Calculated properties

Compound & Symmetry & System & Theory & Remark & Result \\
\hline
Ag₂ZnSiO₄ & No. 7 & Ru_{Ag} (site 2 of 2), 25% Ru & GGA-PBEsol & - & total magnetization of the cell 3 Bohr magnetons; largest local spin magnetic moment μ_spin 1.724 Bohr magnetons \\
WO₃ & No. 113 & Re_{W}, 1 in 8 & HSE & doubtful & total magnetization of the cell 0.500 Bohr magnetons; largest local spin magnetic moment μ_spin 0.119 Bohr magnetons \\
Ca₃Ga₂O₆ & No. 139 & N_{O} (2-fold site), 16.7% N & GGA-PBEsol & - & total magnetization of the cell 1 Bohr magnetons; largest local spin magnetic moment μ_spin 0.600 Bohr magnetons \\
α-YSF & P4/nmm & As substituting for S, 1 in 8 & LDA & - & total magnetization of the cell 1 Bohr magnetons; largest local spin magnetic moment μ_spin 0.608 Bohr magnetons \\
Mo₃VS₆Se₂ & No. 187 & Hᵢ×, 36-atom cell & optB88-vdW+U & - & total magnetization of the cell 2 Bohr magnetons; largest local spin magnetic moment μ_spin 0.812 Bohr magnetons \\
Al₄TiGeO₁₀ & No. 38 & Si_{Al} (site 2 of 2), 12.5% Si & GGA-PBEsol & - & total magnetization of the cell 1 Bohr magnetons; largest local spin magnetic moment μ_spin 0.414 Bohr magnetons \\
NaGaTe2 & I-42d & Ge substituting for Ga, 1 in 8 & optB88-vdW & doubtful: the moment doesn't fit the electron count, so bands are partly filled on this k-mesh & total magnetization of the cell 0.746 Bohr magnetons; largest local spin magnetic moment μ_spin 0.093 Bohr magnetons \\
IrCuAl6 & P4/mmm & Mn substituting for Cu, 1 in 4 & HSE & doubtful & total magnetization of the cell 3.75 Bohr magnetons \\
SrMg₂Ti₂O₇ & No. 44 & Srᵢ×, 24-atom cell & GGA-PBEsol & doubtful: the moment doesn't fit the electron count, so bands are partly filled on this k-mesh & total magnetization of the cell 0.509 Bohr magnetons; largest local spin magnetic moment μ_spin 0.102 Bohr magnetons \\
Sr₂SnO₄ & No. 64 & Na_{Sr}, 1 in 8 & r2SCAN+D3(BJ) & - & total magnetization of the cell 0.999 Bohr magnetons; largest local spin magnetic moment μ_spin 0.282 Bohr magnetons \\
Pb₃SSeTe & No. 156 & Bi_{Se} (site 2 of 2), 1 in 6 & HSE12 & doubtful & total magnetization of the cell 0.500 Bohr magnetons; largest local spin magnetic moment μ_spin 0.064 Bohr magnetons \\
YInSe₃ & No. 156 & V_{In}×, 35-atom cell & SCAN+rVV10 & doubtful & total magnetization of the cell 0.250 Bohr magnetons; largest local spin magnetic moment μ_spin 0.075 Bohr magnetons \\
chalcopyrite ZnSnAs₂ & - & Te_{Zn}, 1 in 8 & GGA-PBEsol & doubtful & total magnetization of the cell 0.217 Bohr magnetons; largest local spin magnetic moment μ_spin 0.053 Bohr magnetons \\
Mn₂Rh₆B & No. 225 & V_{B}×, 36-atom cell & GGA-PBEsol & doubtful & total magnetization of the cell 25.75 Bohr magnetons \\
dolomite-type CaB₂SnO₆ & - & Hᵢ×, 40-atom cell & LDA & - & total magnetization of the cell 1 Bohr magnetons; largest local spin magnetic moment μ_spin 0.386 Bohr magnetons \\
ZrRuIrAl & F-43m & Co substituting for Ru, 1 in 8 & GGA-PBEsol & doubtful & total magnetization of the cell 0.481 Bohr magnetons; largest local spin magnetic moment μ_spin 0.522 Bohr magnetons \\
CdZnSSe & Pm & Bi substituting for S (site 1 of 4), 12.5% Bi & r2SCAN+D4 & doubtful: the moment doesn't fit the electron count, so bands are partly filled on this k-mesh & total magnetization of the cell 0.778 Bohr magnetons; largest local spin magnetic moment μ_spin 0.194 Bohr magnetons \\
davemaoite (CaSiO₃) & No. 221 & Fe_{Ca}, 1 in 8 & PBEsol+SOC & - & total magnetization of the cell 3.999 Bohr magnetons; largest local spin magnetic moment μ_spin 3.573 Bohr magnetons; maximum on-site orbital magnetic moment (absolute value) 0.145 Bohr magnetons \\
GaNbO₄ & No. 82 & Ge_{Ga}, 1 in 4 & r²SCAN & - & total magnetization of the cell 1 Bohr magnetons; largest local spin magnetic moment μ_spin 0.273 Bohr magnetons \\
In2Ga2SSe3 & P3m1 & Mn substituting for In (next to 1 In and 3 S), 1 in 8 & r2SCAN+D3(BJ) & - & total magnetization of the cell 3.996 Bohr magnetons; largest local spin magnetic moment μ_spin 4.140 Bohr magnetons \\
Ruddlesden-Popper Sr₃Mn₂O₇ & - & Re_{Mn}, 1 in 8 & r2SCAN+rVV10 & not the ground state & total magnetization of the cell 22 Bohr magnetons; largest local spin magnetic moment μ_spin 2.919 Bohr magnetons \\
Mn₂Al₅ & No. 166 & Mn-site vanadium, 1 in 8 & LDA & doubtful & total magnetization of the cell 0.000 Bohr magnetons \\
chalcopyrite CuInTe₂ & - & Ta_{In}, 1 in 8 & GGA-PBEsol & - & total magnetization of the cell 1.926 Bohr magnetons; largest local spin magnetic moment μ_spin 1.029 Bohr magnetons \\
BeCu₂SiS₄ & No. 121 & I_{S}, 1 in 20 & LDA & - & total magnetization of the cell 0.997 Bohr magnetons; largest local spin magnetic moment μ_spin 0.198 Bohr magnetons \\
B-Ta₂O₅ & No. 15 & Ir_{Ta}, 1 in 8 & vdW-DF2 & - & total magnetization of the cell 2 Bohr magnetons; largest local spin magnetic moment μ_spin 0.945 Bohr magnetons \\
Cu2SnS3 & Cc & I substituting for S (site 3 of 3), 1 in 18 & r2SCAN+D3(BJ)-ATM & - & total magnetization of the cell 0.993 Bohr magnetons; largest local spin magnetic moment μ_spin 0.131 Bohr magnetons \\
LaSc₃O₆ & No. 146 & V_{Sc}× (site 1 of 3), 40-atom cell & r²SCAN & - & total magnetization of the cell 3 Bohr magnetons; largest local spin magnetic moment μ_spin 0.589 Bohr magnetons \\
Th₂N₂Se & No. 164 & Sb_{Se}, 1 in 6 & r2SCAN+D4 & - & total magnetization of the cell 1 Bohr magnetons; largest local spin magnetic moment μ_spin 0.472 Bohr magnetons \\
RbTlI₂ & No. 166 & Cd_{Tl}, 1 in 7 & r2SCAN+rVV10 & - & total magnetization of the cell 1 Bohr magnetons; largest local spin magnetic moment μ_spin 0.529 Bohr magnetons \\
K3NaP2O6F2 & P-3m1 & neutral P interstitial, 42-atom cell & r²SCAN & - & total magnetization of the cell 1 Bohr magnetons; largest local spin magnetic moment μ_spin 0.105 Bohr magnetons \\
ZrSnPtS₆ & No. 8 & V_{Zr}×, 36-atom cell & r2SCAN+rVV10 & - & total magnetization of the cell 0.000 Bohr magnetons \\
Hf2SSe3 & - & neutral Se vacancy (site 2 of 3) in a sheet, 36-atom cell & HSE & doubtful & total magnetization of the cell 0.000 Bohr magnetons \\